We ran r2SCAN+rVV10 on the etch step (*Ge)GeCl3 + HF(g) → *GeH + GeCl3F(g) (HF breaking the last Ge-Ge back bond; once the site has reacted with 2 Cl2) on (2×1) Ge(100) with one chlorine atom chemisorbed on each atom of the surface dimers (cell area 1.28 nm²) (remark: includes the strain of a crowded layer; may include the relief of strain in an etched pit) and found that its Ge–H distance of the newly created bond at the product geometry is 1.52 Å.